formula; space group; system; method; remark; result
WTi2IrO8; Cmm2, No. 35; point defect V_O^{0} (site 4 of 4), 24-atom supercell; r²SCAN; -; "mean outward NN displacement Δr around the defect -0.040 Å; maximum host-atom displacement Δr_max 0.282 Å"
SrCu2Si2; I4/mmm, No. 139; (100) facet, 8.3 Å thick film; GGA-PBEsol; -; γ_surf 1.2 J/m²
MgHfPt2Sb2; I-42d, No. 122; (110) facet, 4.5 Å thick film; GGA-PBEsol; -; γ_surf 1.3 J/m²
Cu6SeS3Cl4; R3, No. 146; -; MACE-MPA-0 (machine-learned potential); -; formation energy -0.3 eV atom⁻¹
Ta3Zn2N; P4_132, No. 213; point defect Hf_Ta, site fraction 1/12; r²SCAN; -; "a-axis length 6.972 Å; avg. dopant–NN distance (2 neighbors) 2.202 Å; relative change in volume per atom 0.906 %"
Ca4Ga8SnGe3; I4/mmm; -; AM05; -; electronic DOS in a window of about ±0.4 eV centered on the Fermi energy 0.439 states/eV per atom
V5O12; P1, No. 1; point defect v_V^{0} (site 4 of 5), 34-atom supercell; r²SCAN+rVV10; doubtful: the cell, or its vacuum, may be too small for this result; "net spin magnetic moment per cell 3 μB; largest atomic spin magnetic moment 1.860 μB"
johachidolite (CaAlB3O7); -; point defect Zn_Al, site fraction 1/4; DD-r²SCANH; -; "calculated maximum bandgap in the neighbourhood of the Fermi energy 6.087 eV; calculated energy separation between the highest filled and lowest empty states 2.531 eV; net spin magnetic moment per cell 1 μB; largest atomic spin magnetic moment 0.239 μB"